According to LAK on r²SCAN geometries, a Ga atom (bonded to 4 O; 2.21 Å from the defect) at an O vacancy with one H 2.0 Å away (charge -1; as H on metal; the missing O was bonded to 3 Ga; the metals nearest to the vacant site are Ga at 1.2 Å, Ga at 1.5 Å, Ga at 2.9 Å, Ga at 3.3 Å and Ga at 3.5 Å) in amorphous oxide of Ga and Zn in the atomic ratio 5:1 (remark: such values missed their lab check; a learned potential made the glass; metals trap two of the electrons; includes a lasting rearrangement of the glass) has a C_Q (e²qQ/h) of ⁷¹Ga of -16.0 MHz.